Sr3Ge2O7 [I4/mmm] was studied in HSE, where its computed minimum direct band gap equals 3.94 eV.